DFT results

the [1$\bar{1}$0]-axis Σ11 (332) symmetric tilt CSL boundary with manganese solute atoms in body-centred cubic molybdenum (substitutional at Mo site, 4.3 solute atoms/nm²) was studied in r²SCAN, where its minimum Mn–Mo separation equals 2.46 angstrom, its Bader charge q$_B$ of the Mn impurity equals -0.03 e and its grain boundary expansion relative to the clean boundary, measured along the boundary normal equals -0.16 angstrom.